| Compound | System | Method | Ionization energy [eV] |
|---|---|---|---|
| WMoS4 | ultrathin sheet | DFT (r2SCAN) | 5.99 |